Relaxed structures from a DFT study of interstitial H near the interface of pseudomorphic Si on Si0.75Ge0.25(001)

They can include metastable forms and reference structures, such as a clean host or a free molecule. Learned potentials proposed many of the starting structures, and made any amorphous part.

A periodic cell (Ge30HSi210, net moment 1 μB), relaxed in r2SCAN:
241
Lattice="12.287 0 0 0 12.287 0 0 0 32.6992" pbc="T T T"
Si 7.987 0.604 0.689
Si 11.669 1.871 0.694
Si 3.064 3.061 0.712
Si 6.741 4.327 0.691
Ge 10.439 5.527 0.715
Si 1.845 6.746 0.71
Si 5.52 7.998 0.708
Ge 9.205 9.219 0.715
Ge 0.633 10.405 0.692
Si 4.308 11.672 0.716
Si 6.16 6.165 2.048
Ge 0.01 0.025 2.079
Si 3.692 1.226 2.071
Ge 7.375 2.466 2.075
Si 11.069 3.668 2.096
Si 2.427 4.896 2.054
Si 9.838 7.377 2.111
Si 1.239 8.558 2.099
Si 4.901 9.828 2.079
Si 8.55 11.079 2.079
Si 1.879 0.614 3.447
Si 5.518 1.814 3.443
Si 0.605 4.315 3.443
Ge 4.286 5.547 3.422
Si 7.982 6.773 3.421
Si 3.065 9.218 3.448
Si 6.731 10.447 3.443
Si 9.246 3.06 3.457
Si 11.685 7.968 3.458
Ge 10.4 11.674 3.478
Si 6.141 0.002 4.81
Ge 1.22 2.455 4.839
Ge 4.912 3.659 4.85
Ge 8.609 4.923 4.827
Si 0 6.134 4.831
Si 3.642 7.386 4.816
Si 7.36 8.595 4.766
Si 11.069 9.798 4.802
Si 2.483 11.073 4.794
Si 9.81 1.257 4.861
Si 7.96 0.649 6.179
Si 11.642 1.84 6.23
Si 3.055 3.077 6.247
Si 6.766 4.292 6.226
Si 10.473 5.516 6.218
Si 1.835 6.744 6.19
Ge 5.527 7.956 6.17
Ge 9.216 9.162 6.17
Ge 0.619 10.462 6.184
Si 4.295 11.719 6.159
Si 1.211 8.577 7.535
Ge 4.923 9.878 7.55
Si 12.282 0.025 7.597
Si 3.684 1.231 7.568
Si 7.37 2.46 7.571
Si 11.061 3.681 7.587
Si 2.447 4.921 7.58
Si 6.135 6.108 7.58
Si 9.803 7.313 7.581
Ge 8.617 11.084 7.561
Si 1.846 0.635 8.933
Si 5.523 1.864 8.915
Si 9.215 3.053 8.932
Si 0.613 4.305 8.948
Si 4.297 5.496 8.932
Si 7.966 6.708 8.932
Ge 3.025 9.235 8.936
Si 6.773 10.462 8.932
Ge 11.656 7.985 8.95
Si 10.468 11.678 8.97
Ge 6.17 0.028 10.308
Si 9.82 1.221 10.301
Si 1.255 2.473 10.295
Si 4.892 3.663 10.305
Si 8.557 4.868 10.288
Si 0.01 6.128 10.326
Ge 3.668 7.339 10.333
Ge 7.363 8.599 10.303
Si 2.394 11.088 10.309
Si 11.044 9.845 10.351
Si 8.025 0.621 11.711
Ge 11.692 1.81 11.672
Si 3.063 3.081 11.684
Si 6.74 4.233 11.654
Ge 10.401 5.553 11.671
Si 1.814 6.736 11.718
Si 5.511 7.989 11.696
Si 9.21 9.232 11.711
Si 0.607 10.437 11.695
Ge 4.255 11.696 11.684
H 7.57 6.554 12.084
Si 6.27 6.157 12.987
Si 1.256 8.608 13.043
Si 3.644 1.257 13.065
Si 7.392 2.454 13.05
Ge 11.065 3.691 13.095
Si 2.482 4.917 13.061
Si 9.79 7.402 13.079
Ge 4.916 9.821 13.105
Si 8.612 11.066 13.071
Si 0.01 12.246 13.08
Si 1.845 0.58 14.425
Ge 5.527 1.843 14.438
Si 9.183 3.101 14.446
Si 0.663 4.301 14.431
Si 4.321 5.536 14.423
Ge 11.672 8.025 14.418
Si 10.451 11.662 14.427
Si 8.01 6.777 14.497
Si 3.049 9.197 14.462
Si 6.795 10.455 14.459
Ge 9.812 1.233 15.809
Ge 1.246 2.443 15.815
Si 4.929 3.723 15.811
Si 8.602 4.922 15.828
Ge 0.027 6.133 15.825
Si 3.705 7.365 15.797
Si 7.381 8.619 15.827
Si 11.054 9.864 15.825
Si 2.455 11.047 15.804
Si 6.143 12.264 15.825
Si 7.957 0.602 17.194
Si 11.669 1.847 17.202
Si 3.111 3.087 17.182
Si 6.762 4.312 17.175
Si 10.436 5.517 17.19
Si 1.89 6.763 17.19
Si 5.534 7.996 17.164
Si 9.224 9.223 17.177
Si 0.615 10.457 17.169
Si 4.294 11.663 17.164
Si 0.004 0.002 18.536
Si 3.701 1.229 18.521
Si 7.368 2.462 18.528
Si 11.059 3.687 18.544
Si 2.475 4.917 18.538
Si 6.148 6.155 18.524
Si 9.835 7.375 18.526
Si 1.241 8.611 18.521
Si 4.912 9.83 18.525
Si 8.6 11.056 18.538
Si 1.852 0.622 19.876
Si 5.533 1.843 19.885
Si 9.212 3.07 19.884
Si 0.623 4.305 19.883
Si 4.313 5.534 19.887
Si 7.991 6.764 19.878
Si 11.683 7.988 19.872
Si 3.075 9.222 19.882
Si 6.755 10.441 19.882
Si 10.446 11.673 19.884
Si 6.148 -0.001 21.233
Si 9.831 1.229 21.235
Si 1.235 2.461 21.232
Si 4.92 3.688 21.235
Si 8.602 4.918 21.23
Si 0.006 6.148 21.231
Si 3.689 7.377 21.233
Si 7.373 8.601 21.235
Si 11.063 9.828 21.23
Si 2.463 11.066 21.231
Si 7.99 0.612 22.585
Si 11.676 1.846 22.581
Si 3.075 3.076 22.584
Si 6.762 4.301 22.585
Si 10.447 5.531 22.579
Si 1.847 6.762 22.584
Si 5.531 7.988 22.586
Si 9.219 9.215 22.582
Si 0.617 10.448 22.58
Si 4.304 11.676 22.584
Si 0.001 0.003 23.934
Si 3.688 1.232 23.935
Si 7.376 2.456 23.935
Si 11.061 3.689 23.933
Si 2.459 4.918 23.935
Si 6.145 6.144 23.936
Si 9.832 7.372 23.933
Si 1.231 8.605 23.934
Si 4.917 9.832 23.935
Si 8.605 11.058 23.937
Si 1.844 0.618 25.285
Si 5.531 1.844 25.285
Si 9.218 3.071 25.285
Si 0.616 4.304 25.286
Si 4.302 5.53 25.285
Si 7.99 6.757 25.285
Si 11.674 7.989 25.285
Si 3.073 9.219 25.284
Si 6.76 10.444 25.286
Si 10.447 11.675 25.288
Si 6.143 0 26.637
Si 9.831 1.23 26.641
Si 1.23 2.461 26.638
Si 4.916 3.686 26.635
Si 8.6 4.912 26.637
Si 0 6.146 26.638
Si 3.687 7.374 26.633
Si 7.375 8.6 26.636
Si 11.06 9.831 26.638
Si 2.459 11.062 26.635
Si 7.984 0.615 27.988
Si 11.675 1.847 27.991
Si 3.074 3.074 27.988
Si 6.755 4.298 27.988
Si 10.442 5.526 27.987
Si 1.845 6.761 27.986
Si 5.53 7.984 27.982
Si 9.216 9.217 27.988
Si 0.618 10.446 27.986
Si 4.3 11.675 27.989
Si 0.005 0.002 29.338
Si 3.686 1.232 29.342
Si 7.367 2.454 29.342
Si 11.058 3.688 29.347
Si 2.459 4.919 29.337
Si 6.136 6.141 29.336
Si 9.824 7.369 29.335
Si 1.233 8.604 29.338
Si 4.918 9.826 29.331
Si 8.6 11.061 29.341
Si 1.845 0.615 30.694
Si 5.525 1.844 30.701
Si 9.209 3.068 30.692
Si 0.621 4.305 30.691
Si 4.296 5.531 30.697
Si 7.976 6.759 30.683
Si 11.671 7.982 30.677
Si 3.082 9.21 30.688
Si 6.753 10.445 30.687
Si 10.448 11.68 30.686
Si 9.832 1.229 32.049
Si 1.23 2.46 32.045
Si 8.573 4.912 32.029
Si 0.018 6.154 32.035
Si 7.342 8.594 32.032
Si 11.054 9.826 32.011
Si 2.495 11.062 32.031
Si 6.142 12.284 32.048
Si 4.901 3.688 32.054
Si 3.683 7.372 32.056

A periodic cell (Ge30HSi210, net moment 1 μB), relaxed in r2SCAN:
241
Lattice="12.287 0 0 0 12.287 0 0 0 32.6992" pbc="T T T"
Si 7.99 0.605 0.688
Si 11.671 1.873 0.692
Si 3.067 3.063 0.711
Si 6.743 4.328 0.69
Ge 10.441 5.528 0.714
Si 1.848 6.749 0.709
Si 5.522 8 0.706
Ge 9.207 9.221 0.714
Ge 0.636 10.407 0.692
Si 4.311 11.674 0.715
Si 6.165 6.167 2.047
Ge 0.014 0.029 2.077
Si 3.696 1.23 2.071
Ge 7.381 2.468 2.072
Si 11.074 3.671 2.095
Si 2.433 4.899 2.052
Si 9.844 7.379 2.111
Si 1.245 8.562 2.101
Si 4.905 9.83 2.078
Si 8.555 11.081 2.079
Si 1.883 0.619 3.445
Si 5.525 1.817 3.441
Si 0.612 4.319 3.44
Ge 4.292 5.55 3.421
Si 7.988 6.775 3.42
Si 3.073 9.222 3.45
Si 6.736 10.448 3.442
Si 9.251 3.062 3.456
Si 11.691 7.971 3.459
Ge 10.407 11.677 3.478
Si 6.147 0.004 4.807
Ge 1.229 2.462 4.837
Ge 4.925 3.664 4.848
Ge 8.618 4.926 4.826
Si 0.011 6.137 4.83
Si 3.654 7.389 4.817
Si 7.368 8.598 4.765
Si 11.079 9.803 4.803
Si 2.49 11.081 4.794
Si 9.816 1.259 4.861
Si 7.965 0.648 6.177
Si 11.65 1.848 6.226
Si 3.069 3.079 6.241
Si 6.777 4.298 6.229
Si 10.485 5.519 6.215
Si 1.847 6.748 6.189
Ge 5.539 7.958 6.173
Ge 9.225 9.168 6.167
Ge 0.631 10.464 6.187
Si 4.301 11.729 6.158
Si 1.227 8.579 7.541
Ge 4.923 9.884 7.543
Si 0.006 0.035 7.589
Si 3.696 1.242 7.574
Si 7.374 2.459 7.567
Si 11.066 3.685 7.588
Si 2.469 4.923 7.572
Si 6.155 6.114 7.59
Si 9.818 7.319 7.574
Ge 8.619 11.084 7.562
Si 1.856 0.636 8.931
Si 5.533 1.881 8.927
Si 9.212 3.055 8.929
Si 0.636 4.298 8.932
Si 4.314 5.499 8.936
Si 7.996 6.72 8.938
Ge 11.669 7.989 8.948
Ge 3.044 9.229 8.947
Si 6.764 10.466 8.928
Si 10.477 11.691 8.957
Ge 6.176 0.034 10.308
Si 9.826 1.226 10.299
Si 1.275 2.475 10.294
Si 4.929 3.69 10.326
Si 8.595 4.88 10.289
Si 0.069 6.13 10.302
Ge 3.72 7.342 10.348
Ge 7.392 8.62 10.302
Si 11.073 9.87 10.334
Si 2.412 11.091 10.307
Ge 10.489 5.49 11.631
Si 8.024 0.649 11.71
Ge 11.707 1.799 11.665
Si 3.083 3.085 11.686
Si 6.769 4.314 11.691
Si 1.85 6.734 11.714
Si 5.575 7.954 11.729
Si 9.229 9.313 11.679
Si 0.625 10.439 11.69
Ge 4.268 11.691 11.688
H 8.385 6.866 12.018
Si 9.604 7.34 12.922
Si 7.386 2.484 13.045
Si 1.235 8.592 13.029
Si 3.647 1.252 13.065
Ge 11.074 3.66 13.109
Si 2.462 4.903 13.068
Si 6.146 6.123 13.104
Ge 4.915 9.802 13.097
Si 8.604 11.098 13.075
Si 0.012 12.239 13.079
Si 1.844 0.576 14.424
Ge 5.526 1.848 14.436
Si 9.174 3.099 14.448
Si 0.655 4.284 14.439
Si 4.287 5.521 14.436
Ge 11.623 7.997 14.383
Si 10.446 11.669 14.428
Si 7.939 6.753 14.512
Si 3.033 9.184 14.457
Si 6.786 10.453 14.458
Ge 9.805 1.234 15.814
Ge 1.242 2.431 15.823
Si 4.909 3.712 15.823
Si 8.588 4.916 15.835
Ge 12.284 6.123 15.813
Si 3.678 7.358 15.803
Si 7.364 8.615 15.83
Si 11.024 9.846 15.803
Si 2.445 11.038 15.797
Si 6.136 12.263 15.821
Si 7.947 0.599 17.194
Si 11.661 1.842 17.206
Si 3.101 3.075 17.194
Si 6.746 4.304 17.179
Si 10.42 5.51 17.194
Si 1.863 6.764 17.188
Si 5.513 7.992 17.164
Si 9.207 9.217 17.177
Si 0.598 10.44 17.151
Si 4.284 11.659 17.159
Si 3.688 1.217 18.526
Si 7.355 2.455 18.532
Si 11.048 3.682 18.547
Si 2.455 4.912 18.535
Si 6.134 6.151 18.524
Si 9.822 7.371 18.526
Si 1.22 8.606 18.52
Si 4.897 9.826 18.524
Si 8.588 11.051 18.537
Si 12.276 12.274 18.527
Si 1.837 0.609 19.873
Si 5.521 1.835 19.887
Si 9.2 3.065 19.886
Si 0.61 4.301 19.885
Si 4.297 5.532 19.883
Si 7.977 6.761 19.878
Si 11.667 7.985 19.875
Si 3.059 9.218 19.88
Si 6.743 10.436 19.881
Si 10.434 11.667 19.883
Si 9.821 1.224 21.234
Si 1.223 2.453 21.228
Si 4.908 3.684 21.232
Si 8.591 4.915 21.23
Si 12.282 6.145 21.232
Si 3.677 7.374 21.231
Si 7.362 8.598 21.235
Si 11.05 9.825 21.232
Si 2.45 11.06 21.233
Si 6.138 12.281 21.235
Si 7.981 0.608 22.585
Si 11.666 1.842 22.581
Si 3.064 3.071 22.581
Si 6.751 4.299 22.583
Si 10.437 5.529 22.579
Si 1.836 6.76 22.584
Si 5.52 7.985 22.584
Si 9.207 9.213 22.584
Si 0.606 10.444 22.582
Si 4.293 11.672 22.584
Si 12.28 0 23.934
Si 3.68 1.229 23.933
Si 7.367 2.454 23.933
Si 11.053 3.686 23.932
Si 2.45 4.914 23.932
Si 6.136 6.142 23.934
Si 9.823 7.37 23.933
Si 1.222 8.602 23.935
Si 4.909 9.829 23.935
Si 8.596 11.055 23.938
Si 1.837 0.616 25.284
Si 5.524 1.842 25.283
Si 9.21 3.07 25.284
Si 0.608 4.302 25.285
Si 4.294 5.527 25.283
Si 7.981 6.755 25.284
Si 11.666 7.987 25.285
Si 3.066 9.217 25.284
Si 6.752 10.442 25.286
Si 10.439 11.673 25.288
Si 6.138 -0.001 26.636
Si 9.826 1.23 26.64
Si 1.225 2.46 26.637
Si 4.91 3.685 26.634
Si 8.595 4.911 26.636
Si 12.281 6.144 26.638
Si 3.681 7.373 26.632
Si 7.37 8.599 26.635
Si 11.055 9.83 26.638
Si 2.454 11.061 26.635
Si 7.98 0.614 27.987
Si 11.671 1.847 27.991
Si 3.07 3.074 27.987
Si 6.751 4.297 27.987
Si 10.437 5.526 27.987
Si 1.841 6.761 27.985
Si 5.526 7.983 27.981
Si 9.212 9.217 27.988
Si 0.614 10.446 27.986
Si 4.295 11.675 27.989
Si 0.003 0.002 29.337
Si 3.684 1.233 29.342
Si 7.364 2.455 29.341
Si 11.056 3.688 29.346
Si 2.457 4.919 29.336
Si 6.134 6.141 29.335
Si 9.822 7.369 29.334
Si 1.231 8.605 29.337
Si 4.916 9.826 29.33
Si 8.598 11.062 29.34
Si 1.844 0.616 30.693
Si 5.524 1.845 30.701
Si 9.207 3.069 30.691
Si 0.62 4.306 30.69
Si 4.294 5.532 30.696
Si 7.975 6.759 30.682
Si 11.67 7.983 30.677
Si 3.081 9.211 30.688
Si 6.752 10.445 30.687
Si 10.447 11.681 30.685
Si 9.833 1.231 32.048
Si 1.231 2.462 32.044
Si 8.575 4.913 32.028
Si 0.02 6.156 32.035
Si 7.344 8.595 32.032
Si 11.056 9.827 32.011
Si 2.496 11.063 32.03
Si 6.144 12.285 32.048
Si 4.903 3.689 32.053
Si 3.684 7.373 32.055

A periodic cell (Ge30HSi210, charge +1), relaxed in r2SCAN:
241
Lattice="12.287 0 0 0 12.287 0 0 0 32.6992" pbc="T T T"
Si 7.984 0.603 0.685
Si 11.667 1.87 0.69
Si 3.063 3.06 0.708
Si 6.739 4.325 0.688
Ge 10.436 5.525 0.711
Si 1.843 6.745 0.705
Si 5.517 7.998 0.704
Ge 9.202 9.219 0.71
Ge 0.631 10.404 0.687
Si 4.305 11.672 0.712
Si 2.424 4.894 2.048
Si 6.157 6.164 2.043
Ge 0.008 0.024 2.072
Si 3.688 1.225 2.067
Ge 7.373 2.464 2.069
Si 11.065 3.666 2.091
Si 9.835 7.375 2.105
Si 1.235 8.557 2.093
Si 4.897 9.828 2.074
Si 8.546 11.079 2.073
Si 1.875 0.613 3.442
Si 5.515 1.812 3.436
Si 0.602 4.313 3.434
Ge 4.283 5.546 3.414
Si 7.979 6.771 3.413
Si 11.681 7.967 3.45
Si 3.062 9.217 3.439
Si 6.728 10.448 3.437
Si 9.242 3.056 3.452
Ge 10.397 11.675 3.469
Si 6.138 0.002 4.805
Ge 1.213 2.454 4.831
Ge 4.907 3.658 4.84
Ge 8.605 4.921 4.817
Si 12.283 6.132 4.819
Si 3.638 7.385 4.806
Si 7.356 8.595 4.756
Si 11.065 9.8 4.79
Si 2.48 11.07 4.787
Si 9.805 1.253 4.857
Si 7.956 0.645 6.177
Si 11.635 1.841 6.225
Si 3.05 3.073 6.234
Si 6.762 4.288 6.215
Si 10.471 5.514 6.205
Si 1.829 6.743 6.176
Ge 5.522 7.956 6.158
Ge 9.212 9.165 6.155
Ge 0.613 10.464 6.172
Si 4.293 11.714 6.15
Si 1.203 8.577 7.519
Ge 4.922 9.873 7.544
Si 12.277 0.025 7.587
Si 3.674 1.224 7.553
Si 7.364 2.46 7.564
Si 11.052 3.683 7.582
Si 2.438 4.918 7.561
Si 6.128 6.106 7.564
Si 9.806 7.317 7.558
Ge 8.611 11.076 7.558
Si 1.84 0.63 8.924
Si 5.514 1.847 8.895
Si 9.205 3.056 8.932
Si 0.61 4.302 8.937
Si 4.289 5.49 8.91
Si 7.969 6.709 8.9
Ge 11.65 7.989 8.936
Ge 3.013 9.24 8.918
Si 6.767 10.453 8.937
Si 10.463 11.683 8.959
Ge 6.168 0.024 10.307
Si 9.815 1.223 10.296
Si 1.25 2.469 10.283
Si 4.872 3.648 10.272
Si 8.56 4.895 10.272
Si 0.011 6.132 10.306
Ge 3.651 7.335 10.302
Ge 7.39 8.579 10.293
Si 11.051 9.854 10.335
Si 2.393 11.087 10.302
Si 6.732 4.227 11.61
Si 8.02 0.637 11.707
Ge 11.69 1.806 11.664
Si 3.055 3.069 11.675
Ge 10.411 5.543 11.657
Si 1.807 6.736 11.71
Si 5.508 7.999 11.658
Si 9.216 9.26 11.699
Si 0.607 10.441 11.69
Ge 4.255 11.687 11.68
Si 5.835 6.016 12.836
Si 2.415 4.891 13.047
Si 9.865 7.433 13.03
Si 1.266 8.613 13.034
Si 3.636 1.247 13.062
Si 7.376 2.469 13.053
Ge 11.049 3.681 13.088
Ge 4.922 9.812 13.107
Si 8.615 11.084 13.07
Si 0.01 12.249 13.078
H 7.055 6.354 13.807
Si 1.841 0.579 14.427
Ge 5.516 1.838 14.432
Si 9.177 3.098 14.44
Si 0.627 4.285 14.437
Ge 11.705 8.036 14.439
Si 6.801 10.467 14.45
Si 10.454 11.67 14.428
Si 4.215 5.5 14.453
Si 3.05 9.2 14.462
Si 8.293 6.875 14.666
Ge 9.811 1.236 15.815
Ge 1.244 2.438 15.822
Si 4.923 3.705 15.82
Ge 0.034 6.127 15.836
Si 3.693 7.375 15.806
Si 11.059 9.877 15.832
Si 2.458 11.051 15.805
Si 6.142 12.267 15.828
Si 8.644 4.893 15.874
Si 7.39 8.671 15.866
Si 7.956 0.606 17.197
Si 11.67 1.846 17.21
Si 3.107 3.083 17.195
Si 6.755 4.323 17.18
Si 10.467 5.517 17.231
Si 1.891 6.765 17.208
Si 5.535 7.985 17.17
Si 9.248 9.243 17.209
Si 0.623 10.46 17.177
Si 4.295 11.664 17.166
Si 0.006 0.003 18.544
Si 3.701 1.226 18.529
Si 7.369 2.466 18.53
Si 2.477 4.914 18.55
Si 6.151 6.156 18.54
Si 9.841 7.38 18.547
Si 1.24 8.614 18.532
Si 4.915 9.83 18.525
Si 11.073 3.677 18.57
Si 8.602 11.073 18.558
Si 1.854 0.622 19.884
Si 5.534 1.846 19.889
Si 9.212 3.072 19.893
Si 0.632 4.304 19.901
Si 4.313 5.535 19.898
Si 7.993 6.767 19.892
Si 11.688 7.992 19.889
Si 3.078 9.222 19.887
Si 6.755 10.441 19.889
Si 10.453 11.679 19.898
Si 6.149 0.002 21.238
Si 9.832 1.232 21.246
Si 1.24 2.458 21.245
Si 4.923 3.688 21.243
Si 8.603 4.918 21.24
Si 0.01 6.149 21.243
Si 3.691 7.379 21.241
Si 7.374 8.605 21.244
Si 11.065 9.832 21.242
Si 2.466 11.066 21.237
Si 7.99 0.612 22.592
Si 11.678 1.848 22.59
Si 3.079 3.076 22.594
Si 6.764 4.302 22.593
Si 10.449 5.532 22.588
Si 1.85 6.764 22.593
Si 5.532 7.989 22.593
Si 9.22 9.217 22.591
Si 0.621 10.449 22.588
Si 4.306 11.678 22.59
Si 0.003 0.004 23.94
Si 3.691 1.232 23.942
Si 7.377 2.456 23.941
Si 11.062 3.69 23.941
Si 2.461 4.918 23.942
Si 6.146 6.145 23.942
Si 9.833 7.373 23.94
Si 1.232 8.607 23.941
Si 4.918 9.834 23.94
Si 8.605 11.059 23.944
Si 1.845 0.619 25.29
Si 5.533 1.844 25.29
Si 9.219 3.071 25.29
Si 0.617 4.305 25.291
Si 4.303 5.531 25.29
Si 7.99 6.757 25.29
Si 11.675 7.989 25.29
Si 3.075 9.22 25.289
Si 6.76 10.444 25.291
Si 10.448 11.675 25.292
Si 6.144 0 26.641
Si 9.832 1.23 26.644
Si 1.23 2.462 26.641
Si 4.916 3.686 26.639
Si 8.6 4.912 26.64
Si 0 6.146 26.642
Si 3.687 7.375 26.636
Si 7.375 8.6 26.639
Si 11.06 9.831 26.641
Si 2.459 11.063 26.639
Si 7.984 0.615 27.99
Si 11.675 1.847 27.993
Si 3.074 3.075 27.99
Si 6.755 4.298 27.991
Si 10.442 5.526 27.989
Si 1.845 6.762 27.988
Si 5.53 7.984 27.984
Si 9.216 9.217 27.99
Si 0.617 10.446 27.988
Si 4.299 11.675 27.991
Si 0.004 0.002 29.338
Si 3.685 1.233 29.343
Si 7.366 2.454 29.343
Si 11.057 3.688 29.347
Si 2.458 4.919 29.337
Si 6.135 6.141 29.337
Si 9.823 7.369 29.335
Si 1.232 8.604 29.338
Si 4.917 9.826 29.332
Si 8.599 11.061 29.341
Si 1.844 0.615 30.692
Si 5.524 1.844 30.7
Si 9.208 3.068 30.691
Si 0.62 4.304 30.689
Si 4.295 5.531 30.696
Si 7.975 6.758 30.682
Si 11.67 7.981 30.676
Si 3.081 9.21 30.687
Si 6.752 10.445 30.686
Si 10.446 11.68 30.684
Si 9.83 1.228 32.047
Si 1.228 2.46 32.042
Si 8.571 4.911 32.026
Si 0.016 6.153 32.033
Si 7.34 8.594 32.03
Si 11.052 9.825 32.009
Si 2.493 11.061 32.028
Si 6.139 12.283 32.046
Si 4.899 3.687 32.052
Si 3.681 7.372 32.054
